La$_{2}$Pt$_{3}$Al$_{4}$Sn [P$\bar{4}$m2], Pb replacing Sn (Pb$_{Sn}$), 1/4 substitution
functional: r2SCAN+SOC
average DOS within approximately ±0.4 eV of the Fermi level: 0.539 states/eV per atom

Ba2TiO4 [P21/c], Bi substituting for Ba (8-fold site), 1 in 8
functional: r2SCAN meta-GGA
net spin magnetisation per cell: 1 Bohr magnetons
highest spin moment of any atom: 0.187 Bohr magnetons

MnS$_{2}$ [Pm]
functional: rVV10
length of lattice vector a: 5.652 angstrom
b: 3.329 angstrom
cell length c: 11.39 angstrom

LaAuSn [F-43m], (110) surface, 4.9 Å film
functional: HSE06 hybrid DFT
VBM depth below vacuum: 3.4 eV

YB$_{4}$ [P4/mbm], Sc replacing Y (Sc$_{Y}$), 1/8 substitution
functional: MVS
average DOS within approximately ±0.4 eV of the Fermi level: 0.112 states/eV per atom

HgZn₂STeSe [Cm, monoclinic]
functional: r2SCAN meta-GGA
remark: doubtful: it includes the strain energy of another functional's geometry
E$_{f}$: -0.5 eV/atom

AgGaP$_{2}$S$_{6}$ [C2], nanosheet, 1-layer slab
functional: r2SCAN+D3(BJ)
hole effective mass (harmonic mean over directions): 0.985 m₀

Ba$_{2}$Pd$_{6}$SnSb [C2/m], neutral Pd monovacancy (V$_{Pd}$) (site 1 of 2), 30-atom supercell, referenced to the pure elements
functional: MACE-MPA-0 (machine-learned potential)
formation energy: 0.7 eV

Ba$_{2}$AuCu [Fm$\bar{3}$m]
functional: HSE06 hybrid DFT
average DOS within approximately ±0.2 eV of the Fermi level: 0.791 states/eV per atom
average band velocity magnitude at E$_{F}$: 5.796 10⁵ m/s

Ti$_{2}$Ni$_{3}$Cu$_{3}$ (10$\bar{1}$0) surface [R32], 5.9-Å-thick slab
functional: DFT (PBEsol)
average DOS within approximately ±0.2 eV of the Fermi level: 0.829 states/eV per atom

hexagonal perovskite Ba$_{5}$Nb$_{4}$O$_{15}$, Pd replacing Nb (Pd$_{Nb}$) (3-fold site), 1/4 substitution
functional: r2SCAN meta-GGA
substitution energy: 10.6 eV

TaW$_{2}$Mo (110) surface [Fm$\bar{3}$m], 4.5-Å-thick slab
functional: r2SCAN meta-GGA
average DOS within approximately ±0.2 eV of the Fermi level: 0.880 states/eV per atom

Nb2Pt9Au [P4/mmm], neutral Au-on-Nb antisite, 24-atom cell
functional: HSE06 hybrid DFT
average DOS within approximately ±0.4 eV of the Fermi level: 0.603 states/eV per atom

double perovskite Cs$_{2}$NaBiCl$_{6}$, neutral Cl monovacancy (V$_{Cl}$), 30-atom simulation cell
functional: DFT (PBEsol)
net spin magnetisation per cell: 1 Bohr magnetons
highest spin moment of any atom: 0.323 Bohr magnetons

MnPd$_{2}$Al$_{4}$ [C2/m]
functional: AM05
magnetization M: 0.4 Bohr magnetons per atom

AlNi$_{6}$Cu [P4/mmm]
functional: HSE06 hybrid DFT
magnetization M: 0.4 Bohr magnetons per atom